Calculated properties

formula & symmetry & system & functional & remark & electron affinity χ [eV] \\
\hline
ordered Sc$_{0.2}$In$_{0.6}$Ga$_{0.2}$N & R3m, no. 160 & (11-20) surface, d$_{slab}$ = 6.9 Å & HISS & - & 3.48 \\
ordered Cd$_{0.8}$Zn$_{0.2}$S$_{0.2}$Te$_{0.8}$ & Imm2, no. 44 & (100) surface, d$_{slab}$ = 6.7 Å & DFT (PBEsol) & doubtful: the cells may differ in a second way, such as a distortion that only some of them made, so their differences needn't come from the stated change & 3.93 \\
ordered Sc$_{0.6}$Ga$_{0.4}$N & Immm, no. 71 & (010) surface, d$_{slab}$ = 4.4 Å & DFT-LDA & - & 3.37 \\
MgCdSSe & P3m1 & (11-20) surface, 4.2 Å film & DFT (PBEsol) & - & 3.61 \\
cadmium diarsenide (CdAs$_2$) & P4$_1$2$_1$2, no. 92 & (001) surface, d$_{slab}$ = 10.3 Å & WC & - & 3.41 \\
Cu$_2$GeSe$_2$Te & Imm2, no. 44 & (100) surface, d$_{slab}$ = 4.0 Å & r2SCAN meta-GGA & - & 4.20 \\
NiAsO$_4$ & I4$_1$md, no. 109 & (110) surface, d$_{slab}$ = 13.2 Å & HISS & - & 7.32 \\
LiNa$_2$PSe$_4$ & I-4, no. 82 & (100) surface, d$_{slab}$ = 7.1 Å & PBEsol+D3(BJ) & - & 3.77 \\
BiAsSe & Pnma & (110) surface, 7.0 Å film & mBEEF & - & 4.51 \\
ZnInNO & Pmc21 & (010) surface, 11.6 Å film & optB88-vdW & - & 5.43 \\
BiF$_2$Cl & Cmcm, no. 63 & (001) surface, d$_{slab}$ = 14.3 Å & vdW-DF3-opt1 & - & 4.92 \\
ordered MoS$_{0.5}$SeTe$_{0.5}$ & - & 2D sheet & HSE12s & doubtful & 3.61 \\
bismuth triselenide (Bi$_2$Se$_3$) & P2$_1$/m, no. 11 & (100) surface, d$_{slab}$ = 21.7 Å & r2SCAN meta-GGA & - & 4.47 \\
ordered Hg$_{0.2}$Zn$_{0.8}$S$_{0.6}$Se$_{0.4}$ & Imm2, no. 44 & (100) surface, d$_{slab}$ = 5.9 Å & HSE06 hybrid DFT & - & 3.70 \\
ordered Ga$_{0.5}$Al$_{0.5}$As$_{0.5}$Sb$_{0.5}$ & Pmm2, no. 25 & (010) surface, d$_{slab}$ = 18.8 Å & DFT (PBEsol) & - & 4.21 \\
CaMgSb2 & - & (100) film, about 9 Å thick ({100} on the underlying tetragonal axes) & DFT (PBEsol) & - & 3.67 \\
ordered Mg$_{0.4}$Cd$_{0.6}$Se$_{0.4}$Te$_{0.6}$ & I-4m2, no. 119 & (100) surface, d$_{slab}$ = 4.5 Å & r²SCAN+D4 & - & 3.60 \\
SrSb$_2$ & P2$_1$/m, no. 11 & (110) surface, d$_{slab}$ = 6.4 Å & optB88-vdW & - & 4.08 \\
ordered In$_{0.5}$GaAl$_{0.5}$O$_3$ & C2/c, no. 15 & (001) surface, d$_{slab}$ = 10.4 Å & r2SCAN meta-GGA & - & 4.77 \\
beta-CrRbCl$_3$ & C2/m, no. 12 & (100) surface, d$_{slab}$ = 18.0 Å & r2SCAN meta-GGA & not the ground state & 2.90 \\
BiSb3Se4Te2 & Cm & sheet, 1 layer & HSE06@PBE & - & 4.48 \\
In4Se3S & P2/m & sheet, 1 layer & r²SCAN+rVV10 & doubtful & 4.31 \\
InSnRbCl$_6$ & P312, no. 149 & (11-20) surface, d$_{slab}$ = 7.0 Å & HISS & - & 2.75 \\
Ac$_2$S$_2$Te & P-3m1, no. 164 & (11-20) surface, d$_{slab}$ = 7.3 Å & HSE06 hybrid DFT & - & 2.22 \\
chalcopyrite ZnSiSb$_2$ & - & (110) surface, d$_{slab}$ = 12.8 Å & HSE06 hybrid DFT & - & 4.38 \\
trirutile zinc tantalate & - & (100) surface, d$_{slab}$ = 9.5 Å & r2SCAN meta-GGA & - & 4.28 \\
trirutile VTa$_2$O$_6$ & - & (100) surface, d$_{slab}$ = 9.5 Å & HSE06 hybrid DFT & not the ground state & 4.69 \\
BiTeS & C2/m, no. 12 & (110) surface, d$_{slab}$ = 8.2 Å & r2SCAN meta-GGA & - & 4.21 \\
Pb$_3$Se$_2$Te & P2/m, no. 10 & (110) surface, d$_{slab}$ = 11.4 Å & HSE06 hybrid DFT & - & 4.00 \\
CuAlSe2 & P42/m & (101) surface, 4.2 Å film & DFT (PBEsol) & - & 3.74 \\
palladium(IV) fluoride (PdF$_4$) & Cmce, no. 64 & 2D sheet, 1L & HSE06+D3(BJ) & doubtful & 9.90 \\
ordered LiBa$_{0.5}$Sr$_{0.5}$Sb & P-3m1, no. 164 & (11-20) surface, d$_{slab}$ = 4.8 Å & HSE06 hybrid DFT & - & 2.15 \\